HSE06 run on zinc blende BN, interstitial Cu atom, charge +1 (remark: from a small supercell, whose images affect the defect strongly) finished: radial distance R of the 3 nearest N atoms from Cu = 1.76 Å, k_stretch(Cu–N) for the 3 nearest N atoms = 25.1 eV/Å², radial distance R of the 3 nearest B atoms from Cu = 1.81 Å, k_stretch(Cu–B) for the 3 nearest B atoms = 14.1 eV/Å²